Computed values

N incorporated on the C sublattice neighboring F incorporated on the C sublattice in 4H-SiC (4H polytype, charge -1, spin 1/2, on the hexagonal site of C and the quasi-cubic site of C, about C1 symmetry, nucleus: C with 4 Si at 1.85 to 1.92 Å, 3.68 Å from the atom with the most spin) was studied in PBEsol on HSE06 geometries, where its isotropic ¹³C hyperfine coupling constant equals 18.8 MHz, its ¹³C anisotropic hyperfine parameter b (A∥ = a + 2b) equals 1.92 MHz and its Voronoi spin population of the atom equals 0.022 electrons.